First-principles data

Compound	Symmetry	System	Theory	Remark	Result
reaction SiH2OCH(CH2N(CH3)2)(CH3)* → dmap* + SiH2* on Ni/Si-terminated NiSi(010) (axes b < a < c)	-	dmap: 1-dimethylamino-2-propoxide	RPBE//rev-vdW-DF2	not checked against measurements	reaction energy (each species adsorbed separately) -0.84 eV
TiO2 glass	-	reaction Ti-O + HF → Ti-F + H-O of one molecule with one Ti-O bond, one bond chosen as representative, 2.17 Å long, coordination 6 O at the attacked Ti and 3 Ti at the leaving O, angles to the bond at that O 102° and 112°	PBE0-D3(BJ) on r²SCAN+rVV10 geometries	a learned potential made the glass	computed gap of the cell at Γ (before the molecule comes) 4.96 eV
bare Rh(111) surface	-	Mo atom (in F5Mo; bonded to 5 F, and to Rh of the surface) of the adsorbed product of the step MoF6 → MoF5* + F*, areal coverage of 1.01 per square nanometer	r²SCAN ΔSCF on r²SCAN+rVV10 geometries	its lab check passed, but had no case like this; its calibration, in a metal, may not carry over; the product may have lower forms; less sure for a transition metal in a compound	core-level Mo 3d5/2 binding energy (from the Fermi level, calibrated to one measured line) 230.41 eV
I in place of one Si atom in the top plane of the Si-terminated MnP-type RhSi(011) surface	-	lattice parameters b < a < c, I moves off the lattice site on relaxation	r²SCAN+rVV10 on rescaled rev-vdW-DF2 geometries	the same calculation in rev-vdW-DF2 missed its lab check on pure metals	substitution energy (I taken from gaseous HI minus ½ H2, Si returned to solid Si) -0.38 eV
monoclinic HfO2	P21/c	F on O's site next to interstitial H, charge -1, spin 1/2, on the O site with 3 Hf at a mean 2.08 Å, about C1 symmetry, nucleus: Hf with 7 O at 2.05 to 2.26 Å, 3.41 Å from the atom with the most spin	PBEsol on HSE06 geometries	hardly checked against measurements for such a metal; this charge is never the stable one; the orbital term is left out, and may be large; the isotropic part lacks core polarization	isotropic ¹⁷⁷Hf hyperfine coupling a 25.8 MHz; axial ¹⁷⁷Hf hyperfine coupling b (A∥ = a + 2b) -0.70 MHz
gaseous Mg(thd)2⁻	-	doublet, anion of: bis(2,2,6,6-tetramethyl-3,5-heptanedionato)magnesium	ωB97X-D3(BJ)	-	Hirshfeld charge on the Mg atom 0.57 e; least positive Hirshfeld charge on one 2,2,6,6-tetramethyl-3,5-heptanedionato ligand -1.16 e; most positive Hirshfeld charge on one 2,2,6,6-tetramethyl-3,5-heptanedionato ligand -0.40 e; Hirshfeld spin population on the Mg atom 0.02; lowest Hirshfeld spin population on one 2,2,6,6-tetramethyl-3,5-heptanedionato ligand 0.00; highest Hirshfeld spin population on one 2,2,6,6-tetramethyl-3,5-heptanedionato ligand 0.97
CH3CH(CH3)OH/γ-TiAl(110) (Al-terminated)	-	-	rev-vdW-DF2	this method missed its lab check on binding energies	harmonic free energy of adsorption at 10 Pa (200 °C) 0.39 eV; harmonic free energy of adsorption at 10 Pa (300 °C) 0.63 eV; harmonic free energy of adsorption at 10 Pa (400 °C) 0.88 eV
surface reaction SiCl3F_ads → SiCl2F_ads + Cl_ads on tetragonal MoSi2(110) terminated by both Mo and Si atoms	-	-	RPBE//rev-vdW-DF2	not checked against measurements	reaction energy (each species adsorbed separately) -0.41 eV
the gas-phase ion-pair formation e⁻ + InH2(AsH3) → InH2⁻ + AsH3⁺ + e⁻	-	-	B2GP-PLYP-D3(BJ)//ωB97X-D3(BJ)	not checked against measurements	thermochemical threshold energy at 0 K 8.64 eV
chlorine substituting for oxygen in amorphous gallium zinc oxide with Ga:Zn = 5:1	-	charge -1, as a chloride ion, with two electrons trapped near it, with Cl bonded to Ga at 2.31 Å, Ga at 2.55 Å, Zn at 2.61 Å	DFT (r2SCAN)	a learned potential made the glass; the ion has left its site, so it's more like an interstitial near a neutral vacancy	highest harmonic wavenumber of the defect's atoms, with the host held 338 cm-1; Bader charge of that Cl -0.66 e
MoCl5 adsorbed on Si-terminated Mo3Si(110) precovered with 5.2 I per nm²	-	periodic surface cell of 1.35 square nanometres	RPBE//rev-vdW-DF2	the same calculation in rev-vdW-DF2 missed its lab check on clean surfaces; an adsorbed state may be short-lived; it may split as it lands; it binds differently on the clean surface	change in adsorption energy from the clean surface (positive if weaker) 2.00 eV
Cl-terminated Si(100)-(2×1) (one Cl per dimer atom)	-	etch step (*Ge)2(*GeCl)SiCl + HCl(g) → (*Ge)(*GeCl)SiCl2 + *GeH (HCl breaking the Si-Ge back bond; Ge in place of three of the site's Si neighbours), lateral cell size: 1.18 nm²	HSE06-D3(BJ)//r²SCAN+rVV10	not checked against measurements	adsorption energy before reaction (negative if bound) -0.19 eV; reaction energy (from the separated reactants to the product) 0.29 eV
NdGaO3	Pnma	-	DFT (LDA)	-	static permittivity (at 0 K) 19.7
InGaZnO4	P2/m	V_O–V_O pair, cation-ordered structure, O site coordinated by 1 Ga + 3 In (mean distance 2.15 Å) and O site coordinated by 1 Ga + 3 In (mean distance 2.15 Å), total magnetic moment 1 μB for q = +3 and 0 μB for q = +2	DFT (r2SCAN)	one charge is never the lowest (negative U); such energies were too low in their lab check	vertical emission energy if radiative (electron capture at charge +3) 0.43 eV; vertical photoionization energy (hole release from charge +3) 1.36 eV
bare Ru(0001)	-	ordered monolayer of the carboxylic acid C12H24O2 (R-COOH → RCOO* + ½ H2, R = undecyl), 5.29 molecules per nm², 1 per cell	optB88-vdW on rev-vdW-DF2 geometries	not checked against measurements; noisy by about 0.05 eV	work function of the uncoated surface 5.31 eV
amorphous In2O3	-	O atom (neighbours In at 2.08 Å (which has 5 O), In at 2.18 Å (6 O), In at 2.20 Å (5 O)), defect-free, quenched sample 1, 1 eV broadening, energy scale calibrated to ZnO's measured peak	LAK with a full core hole on r²SCAN geometries	such values missed their lab check; a learned potential made the glass	onset of the O K-edge absorption (where the cross-section reaches 0.25 Mb) 531.27 eV; centroid of the O K-edge absorption (over 528 to 548 eV) 538.10 eV; peak energy of the O K-edge absorption (1st of 2 peaks) 533.0 eV; peak energy of the O K-edge absorption (2nd of 2 peaks) 538.6 eV